## Pb2ZrTiO6 (space group R3m), Er on Ti's site
DFT-r2SCAN results
remark: this charge state isn't settled
minimum Er–O interatomic distance in charge state 0: 2.15 Å
displacement of Er from the lattice site in charge state 0: 0.04 Å
minimum Er–O interatomic distance in charge state -1: 2.12 Å
displacement of Er from the lattice site in charge state -1: 0.02 Å

## amorphous In-Ga-Zn oxide (In:Ga:Zn = 3:2:1), In atom (with a share of the trapped electrons; neighbours O at 2.11, 2.18, 2.21 and 2.37 Å; nearest metal In at 2.88 Å; 5.15 Å from the defect) at interstitial H (charge -1; as a hydroxyl; nearest metals Zn at 2.4 Å, Zn at 2.6 Å, Ga at 2.7 Å, In at 2.7 Å and In at 3.0 Å)
HSE06 on r2SCAN geometries results
remark: such values missed their lab check, which had only other elements; a learned potential made the glass; metals trap two of the electrons, and in HSE06 such forms are almost never as stable as charge +1; includes a lasting rearrangement of the glass
¹¹⁵In C_Q: 389 MHz
quadrupolar asymmetry parameter ηQ: 0.09

## a-InGaZnO (In:Ga:Zn = 1:1:2), O atom (of a hydroxyl; neighbours Zn at 1.99 Å (which has 4 O), In at 2.27 Å (6 O), In at 2.36 Å (6 O); H at 0.967 Å; 0.97 Å from the defect) at interstitial H (charge +1; as a hydroxyl; nearest metals Zn at 2.4 Å, In at 2.6 Å, In at 2.7 Å, Zn at 2.9 Å and Zn at 3.0 Å), 1 eV broadening, energies calibrated against the measured ZnO peak
r2SCAN with a full core hole results
remark: such values missed their lab check; a learned potential made the glass
E_onset (O K-edge, σ = 0.25 Mb): 533.15 eV
absorption-weighted mean photon energy ⟨E⟩ at the O K edge from 528 to 548 eV: 539.26 eV
E_peak (O K-edge XAS, peak 1 of 3): 534.6 eV
hν at the 2nd of 3 O K-edge absorption maxima: 539.6 eV
oxygen K-edge NEXAFS peak position (3rd peak out of 3): 542.2 eV

## 3R-MoS2 (space group R3m), Ar interstitial (Ar_i), Δμi = 0 for all elements, relative to the elemental phases
DFT-HSE06 results
remark: a lower state may be missing; not checked against measurements
ΔHf (EF = E_VBM + Eg/2): 4.41 eV
equilibrium charge state for a mid-gap Fermi level: 0.00 e
defect formation energy ΔHD,q (q = 0, EF = EV): 4.41 eV

## Ru2Al3 (space group I4/mmm), randomly distributed Ru_Al substitutional defects, 3.0 per 100 lattice sites, i.e. 5% of the Al sublattice, ferromagnetic initialization
r2SCAN on PBEsol geometries results
remark: this functional tends to overestimate metals' moments; relaxed without spin
density of states at the Fermi level: 0.33 states/(eV atom)

## 4H-SiC(0001) with every top-layer Si capped by one OH, reaction O-H* + TiCl4 → O-TiCl3* + HCl (first ligand exchange), simulation cell of area 0.98 nm²
HSE06-D3(BJ)//r2SCAN+rVV10 results
remark: on the hexagonally stacked one of this polytype's two terraces
calculated thin-slab band gap including surface states before the reaction: 3.38 eV
pre-reaction HOMO level of the slab relative to E_vac: -6.31 eV
lowest unoccupied energy level of the starting slab with respect to vacuum: -2.92 eV
calculated band gap Eg of the thin slab with surface states at the transition-state geometry: 3.08 eV
calculated thin-slab Eg including surface states after reaction and desorption of any gaseous byproduct: 3.28 eV
highest occupied level of the slab relative to the vacuum level after the reaction and removal of any gaseous product: -7.56 eV

## rutile GeO2, Hf–vacancy defect pair (Hf_Ge–V_Ge), most stable configuration on the diffusion path
DFT-HSE06 results
remark: a rival form or path lies close; not checked against measurements
lowest principal value of the force dipole tensor at defect charge q = -4, Fermi level at the top of the valence band (positive when it dilates the crystal): 22.2 eV
middle principal elastic dipole moment at charge -4, Fermi level at VBM (sign convention: positive expands the crystal): 33.0 eV
largest principal value of the elastic dipole tensor in charge state -4 with the Fermi level at the VBM (positive for lattice expansion): 36.2 eV

## a regular Al-O bond near the interface of Al2SiO5 on GaN(0001), 1.1 Å into the amorphous Al2SiO5 from interface 2, the N face, (000-1), of GaN against Al2SiO5, total charge 0, reaction: Al-O + H2 → Al-H + H-O
r2SCAN + harmonic transition-state theory results
remark: one path at one site in one model; the bonds that change differ from those named; only H's modes are counted, with one too many at the saddle; no tunnelling; not checked against measurements
hydrogen/deuterium rate ratio of the forward reaction at 125 °C: 0.9
hydrogen/deuterium rate ratio of the forward reaction at 400 °C: 1.0

## amorphous ternary oxide containing indium and gallium in a mole ratio of 1 to 2, O atom (bonded to 1 In and 2 Ga; 2.75 Å from the defect) at interstitial H (charge +1; as a hydroxyl; nearest metals Ga at 2.4 Å, In at 2.6 Å, In at 2.7 Å, In at 3.0 Å and Ga at 3.1 Å)
LAK on r2SCAN geometries results
remark: such values missed their lab check; a learned potential made the glass
C_Q(¹⁷O): 5.86 MHz

## P-segregated Cu(111)/3C-SiC(-1-1-1) coincidence interface, C-terminated, preferred site, area per solute 0.72 nm², surface cell ratio 13:9, relative rotation 13.9°, residual SiC strain -1.4% / -1.4%
DFT-r2SCAN results
remark: an idealized interface, with no sites tried inside the SiC
minimum P-C distance from the solute: 1.85 Å
minimum P-Cu distance from the solute: 2.51 Å
Bader charge of the P solute: 0.00 e
site volume of the P solute from Voronoi tessellation: 11.2 Å3

## bare W(110), C atom (in C5H13O2Si; bonded to 2 H and 2 C) of reacted Si(nPr)(OMe)3 (split into C5H13O2Si (on W) and CH3O (on W)), coverage 0.67 per nm²
r2SCAN+rVV10 results
remark: other products may be lower
internuclear distance of the carbon-hydrogen bond: 1.10 Å
min. C-C bond distance: 1.52 Å
largest bond length d(C–C): 1.53 Å
perpendicular height above the outermost heavy atom of the adsorbate-free substrate: 4.1 Å

## a free-standing (001) film of 6 cation layers cut from monoclinic (P21/c) Hf0.5Zr0.5O2, Hf and Zr in alternate planes, 2×1 cell, bare, doped with 2 N for O and 1 O vacancy per 53 Å² cell, dopants in the second cation layer at the face with the lower vacuum level before doping
r2SCAN+rVV10 results
remark: not checked against measurements
dopant-induced mean bond-vector change of cation layer 1 (layers counted from the face with the higher vacuum level prior to doping): 0.04 Å
dopant-induced mean bond-vector change of cation layer 2 (layers counted from the face with the higher vacuum level prior to doping): 0.06 Å
dopant-induced mean bond-vector change of cation layer 3 (layers counted from the face with the higher vacuum level prior to doping): 0.09 Å
dopant-induced mean bond-vector change of cation layer 4 (layers counted from the face with the higher vacuum level prior to doping): 0.32 Å
dopant-induced mean bond-vector change of cation layer 5 (layers counted from the face with the higher vacuum level prior to doping): 0.21 Å
dopant-induced mean bond-vector change of cation layer 6 (layers counted from the face with the higher vacuum level prior to doping): 0.07 Å

## bare, unpassivated (110) InP, N atom (in C2H6N; bonded to 2 C, and to In of the surface) of the adsorbed product of the step Ti(NMe2)4 → Ti(NMe2)3* + NMe2*, at a coverage of 0.68/nm²
PBEsol ΔSCF on r2SCAN+rVV10 geometries results
remark: not checked against measurements; the product may have lower forms
N 1s core-level shift (CLS) referenced to N bonded to 2 C and Ti in a free Ti(NMe2)4 molecule: -0.97 eV

## amorphous In-Ga-Zn oxide (In:Ga:Zn = 3:1:1), O atom (bonded to 3 In and 1 Zn; 2.93 Å from the defect) at an O vacancy holding two H (charge 0; as two H on metals; the missing O was bonded to 2 In and 1 Ga; nearest metals In at 1.8 Å, Ga at 2.0 Å, In at 2.9 Å, Zn at 3.1 Å and In at 3.3 Å)
DFT-r2SCAN results
remark: not checked against measurements; a learned potential made the glass; includes a lasting rearrangement of the glass; with the core hole its sign may differ
initial-state O 1s core-level shift (CLS) from the mean O binding energy in the defect-free film: -0.04 eV
O 1s BE shift (initial state only, same atom, defective minus pristine): 0.02 eV

## unsupported 6-cation-layer slab model of the rutile (P42/mnm) SnO2 (110) surface, 2×1 surface cell, no adsorbates
r2SCAN+rVV10 results
remark: not checked against measurements
average net cation charge from Bader analysis in cation layer 1 from the surface, mean of both surfaces: 2.52 e
average net cation charge from Bader analysis in cation layer 2 from the surface, mean of both surfaces: 2.60 e
average net cation charge from Bader analysis in cation layer 3 from the surface, mean of both surfaces: 2.60 e

## wurtzite AlN (space group P63mc), Si–vacancy defect pair (Si_Al–V_Al), overall spin moment 3 μB when the defect charge is +1, 2 μB when it is 0
DFT-r2SCAN results
remark: the spin is unsure
mass-weighted lattice relaxation ΔQ between the +1 and 0 charge states: 0.80 amu^½ Å
largest shift in atomic position between the relaxed +1 and 0 charge states: 0.06 Å

## the reaction Hf(MeCp)2(NH3)* → Hf(MeCp)2(NH2)* + H* on Hf/N-terminated HfN(100)
harmonic transition-state theory on RPBE//rev-vdW-DF2 results
log10(kf/s⁻¹) at 200 °C: 9.4
log10(kf/s⁻¹) at 300 °C: 10.1
log10(kf/s⁻¹) at 400 °C: 10.6
300 °C reverse rate constant per site at unit coverages, log10(k/s⁻¹): -9.6

## hydroxylated (0001) surface of α-Al2O3 with a bridging OH density of 15.3 nm⁻², O atom (in C4H10AlO2; bonded to C and Al; one of 2 alike) of the adsorbed product of the step O-AlMe(OiPr)* + H2O2 → O-Al(OMe)(OiPr)* + H2O (earlier: AlMe2(OiPr) monomer binds at O-H and loses Me as CH4), at a coverage of 0.73/nm²
r2SCAN on r2SCAN+rVV10 geometries results
remark: the product may have lower forms
ground-state q_Bader(O): -1.39 e
Bader atomic charge q(O) in the core-hole final state, hole charge counted: -0.76 e
gain in QTAIM electron population of the adsorbate due to the core hole (exaggerates the charge transfer): 0.11

## Si2Cl6* → SiCl2SiCl3* + Cl* on F-precovered, Si-terminated Mo3Si(110) (14.8 F/nm²), A = 1.35 nm²
RPBE//rev-vdW-DF2 results
remark: the layer has a lower arrangement that the search missed; the surface itself rearranges; counts from the reactant's rearranged layer; the top may be too high, as its layer is in a higher form than the reactant's; may include a further rebuilding of the surface; a lower path may have been missed
transition-state energy relative to the gas-phase reactant: 4.33 eV

## ZrCl4 on a GaN(0001) slab with 75% as many Cl as top Ga atoms, molecular adsorbate, areal density 0.95 nm⁻²
HSE06-D3//r2SCAN+rVV10 results
remark: not checked against measurements; the slab has an unscreened polarization field; a bond of the surface opens
adsorbate binding energy Eb (more negative = stronger binding): -0.78 eV

## amorphous In-Zn oxide (In:Zn = 5:1), In atom (bonded to 6 O; 3.77 Å from the defect) at an O vacancy (charge +2; the missing O was bonded to 4 In; nearest metals In at 2.4 Å, In at 2.4 Å, In at 2.5 Å, In at 2.6 Å and Zn at 3.7 Å)
LAK on r2SCAN geometries results
remark: such values missed their lab check, which had only other elements; a learned potential made the glass; the sign means little, as η is near 1
¹¹⁵In C_Q: 220 MHz

## hydroxylated anatase TiO2 (001) facet with 4.7 singly coordinated OH groups per nm², C atom (bonded to 2 H, C and Si) of intact adsorbed Si(nPr)Cl3, at a coverage of 0.78/nm²
r2SCAN+rVV10 results
remark: the real surface's full reconstruction is left out
internuclear distance of the carbon-hydrogen bond: 1.10 Å
d_C-C: 1.53 Å
internuclear distance of the carbon-silicon bond: 1.87 Å
perpendicular height above the outermost heavy atom of the adsorbate-free substrate: 1.8 Å

## sinoite (Si2N2O), Al–B defect pair (Al_Si–B_Si), minimum-energy configuration at every charge state
DFT-r2SCAN results
remark: the supercell may bias an open shell's anisotropy; not checked against measurements
lowest principal value of the force dipole tensor at defect charge q = -1, Fermi level at the top of the valence band (positive when it dilates the crystal): -2.3 eV
middle principal elastic dipole moment at charge -1, Fermi level at VBM (sign convention: positive expands the crystal): 1.1 eV
largest principal value of the elastic dipole tensor in charge state -1 with the Fermi level at the VBM (positive for lattice expansion): 2.2 eV

## SiI3CH3/Mo5Si3(110) (Si-terminated)
detailed balance with unit sticking on rev-vdW-DF2 results
remark: this method missed its lab check on binding energies
log10 of the desorption rate constant in s⁻¹ at 200 °C: 9.0
log10 of the desorption rate constant in s⁻¹ at 300 °C: 10.4
log10 of the desorption rate constant in s⁻¹ at 400 °C: 11.3